DFT results

Crystal & Symmetry & System & Theory & Remark & Result \\
\hline
MgCdZn4S6 & #156 & - & PET-OMAD-S (machine-learned potential) & - & lowest optical-branch frequency at the BZ center (negative for an imaginary mode) 34.59 cm-1 \\
HfSn2TiS8 & #12 & - & PET-OMAD-S (machine-learned potential) & - & lowest optical-branch frequency at the BZ center (negative for an imaginary mode) 36.16 cm-1 \\
C3H6N8O6 & #2 & - & r²SCAN+D3(BJ) & - & lowest optical-branch frequency at the BZ center (negative for an imaginary mode) 40.26 cm-1 \\
Ru3Co5 & Cmmm & - & PET-OMat-S (machine-learned potential) & - & lowest optical-branch frequency at the BZ center (negative for an imaginary mode) 138.4 cm-1 \\
AgNi2SbTe4 & #121 & - & PBEsol & - & lowest optical-branch frequency at the BZ center (negative for an imaginary mode) 42.45 cm-1 \\
IrPd5 & #12 & - & PET-OMat-S (machine-learned potential) & - & lowest optical-branch frequency at the BZ center (negative for an imaginary mode) 101.2 cm-1 \\
CaSc2CSn & #123 & - & PET-OMAD-S (machine-learned potential) & - & lowest optical-branch frequency at the BZ center (negative for an imaginary mode) 109.0 cm-1 \\
TiNb2Ru4Al & #166 & - & PET-OMat-S (machine-learned potential) & - & lowest optical-branch frequency at the BZ center (negative for an imaginary mode) 122.2 cm-1 \\
RuPd8 & #139 & - & PBEsol & - & lowest optical-branch frequency at the BZ center (negative for an imaginary mode) 121.2 cm-1 \\
Si2Se3 & #162 & - & rev-vdW-DF2 & - & lowest optical-branch frequency at the BZ center (negative for an imaginary mode) 60.35 cm-1; optical reflectance for 589 nm light 38.01 %; refractive index n (λ = 589 nm) 3.986; 589 nm extinction coefficient 0.928; refractive index n (λ = 193 nm) 1.763; 193 nm extinction coefficient 2.636 \\
BaCu2SiTe4 & #23 & - & PET-OMat-S (machine-learned potential) & - & lowest optical-branch frequency at the BZ center (negative for an imaginary mode) -26.00 cm-1 \\
SnPtS2Se2 & #6 & - & MACE-MPA-0+D3(BJ) (machine-learned potential) & doubtful: it relaxed to a cell whose proportions differ from the given one's by over 8% & lowest optical-branch frequency at the BZ center (negative for an imaginary mode) 43.68 cm-1 \\
carbon disulfide (CS2) & #136 & at p = 4.5 GPa & LDA & - & lowest optical-branch frequency at the BZ center (negative for an imaginary mode) 92.90 cm-1 \\
Cd3Sn2S2Te3 & #160 & - & PET-OMat-S (machine-learned potential) & - & lowest optical-branch frequency at the BZ center (negative for an imaginary mode) -50.60 cm-1 \\
V2InN & P63/mmc & - & SevenNet-0 (machine-learned potential) & - & lowest optical-branch frequency at the BZ center (negative for an imaginary mode) 45.05 cm-1 \\
LaRuSn & P4/nmm & - & PET-MAD-S 1.6 (machine-learned potential) & - & lowest optical-branch frequency at the BZ center (negative for an imaginary mode) 70.26 cm-1 \\